DFT results

PBEsol (partly with r2SCAN force constants) + T-matrix and Boltzmann transport run on alpha-GaN, Ga-site Ba, q = -1, without phonon-carrier scattering, orientational average (remark: the same calculation in r2SCAN missed its lab check on dopants that give free carriers; the defect's scattering is probably a little low; from a small supercell, whose images affect the defect strongly) finished: defect concentration at which κ_latt(300 K) is 10% below its defect-free value = 1.9e+18 cm^-3, defect concentration at which κ_latt(300 K) is 50% below its defect-free value = 4.1e+19 cm^-3
r2SCAN + T-matrix and Boltzmann transport run on diamond cubic Si (space group Fd-3m, no. 227), substitutional Pd, uncharged (remark: this method missed its lab check; rough, as its electronic state depends on the k-points; rough, as an atom is too loosely held to be harmonic) finished: defect concentration at which κ_latt(300 K) is 10% below its defect-free value = 3.3e+17 cm^-3, defect concentration at which κ_latt(300 K) is 50% below its defect-free value = 1.2e+19 cm^-3